Computed values

At the rev-vdW-DF2 level, the reaction Zr(N(CH3)2)3(Cp)* → Zr(N(CH3)2)2(Cp)* + N(CH3)2* on Al-terminated D023-ZrAl3(110) (remark: this method puts whole depositions too far uphill) shows a reaction energy (each species adsorbed separately) of -2.13 eV.
According to DFT-r2SCAN, a (100) slab of barium metatitanate (BaTiO3) (space group P4mm, no. 99) (tetragonal perovskite structure, 15.9 Å slab, relaxed in the 1×1 cell, cut between atomic planes 1.99 Å apart, with Ti and O outermost on one side and Ba and O on the other, on the side cut with Ba and O outermost, for the O atom 1.90 Å below the outermost atom) (remark: in r2SCAN the structure is unstable, or nearly so, even before it's strained; may depend on the slab's thickness) has an outward displacement from the bulk site of 0.04 Å, a lateral displacement from the bulk site of 0.02 Å, a Bader charge of -1.29 e and a shortest O-Ti distance of 1.858 Å.
At the optB88-vdW//rev-vdW-DF2 level, CCCHC(C)O* on Rh(100) (remark: the same calculation in rev-vdW-DF2 missed its lab check) shows a formation energy (against CH4(g), H2O(g) and H2(g)) of 6.38 eV.
According to HSE06-D3(BJ)//r2SCAN+rVV10, the etch step *NH2 + *NH → *N + NH3(g) (NH3 forming from NH2 and a neighbouring NH; once the site has reacted with 3 HBr) on adsorbate-free β-Si3N4(0001) (simulation cell of 1.50 nm²) (remark: the initial surface may have a lower form; the surface is metastable, as it has a lower form) has a computed gap of the thin slab with its surface states (before the step) of 3.31 eV, a highest occupied level of the slab (before the step, relative to vacuum) of -6.49 eV and a lowest unoccupied level of the slab (before the step, relative to vacuum) of -3.19 eV.